First-principles data

Q: What does PET-OMat-S+D3(BJ) (machine-learned potential) give for C₁₀H₁₆N₄O₄ (space group P2₁/c) (at 1 gigapascals) (remark: without LO-TO splitting)?
A: The highest phonon wavenumber at q = 0 (without LO–TO splitting) is 3135 1/cm.

Task: estimate the PET-OMat-S (machine-learned potential) result for NiPtAg₁₂ (space group P-1) (remark: without LO-TO splitting).
Answer: highest phonon wavenumber at q = 0 (without LO–TO splitting) 176 1/cm

Q: What does MACE-MPA-0 (machine-learned potential) give for W6SnPb (space group Pm-3) (remark: without LO-TO splitting)?
A: The highest phonon wavenumber at q = 0 (without LO–TO splitting) is 174 1/cm.

Task: estimate the PET-OMat-S (machine-learned potential) result for A15 V₃Pb (space group Pm-3n) (remark: without LO-TO splitting).
Answer: highest phonon wavenumber at q = 0 (without LO–TO splitting) 229 1/cm

Q: What does SevenNet-0 (machine-learned potential) give for Sn₂Mg₃S₄Se (space group R3m) (remark: without LO-TO splitting)?
A: The highest phonon wavenumber at q = 0 (without LO–TO splitting) is 334 1/cm.

Q: What does rVV10 give for C₆Cl₂N₂S₄ (space group P2₁/c) (at 8 gigapascals) (remark: without LO-TO splitting)?
A: The highest phonon wavenumber at q = 0 (without LO–TO splitting) is 1548 1/cm.

Task: estimate the PBEsol result for Ga5PAs2Sb2 (space group I-4m2) (remark: without LO-TO splitting).
Answer: highest phonon wavenumber at q = 0 (without LO–TO splitting) 328 1/cm

Q: What does MACE-MPA-0 (machine-learned potential) give for NbW₂AgAl₅ (space group C2) (remark: without LO-TO splitting)?
A: The highest phonon wavenumber at q = 0 (without LO–TO splitting) is 347 1/cm.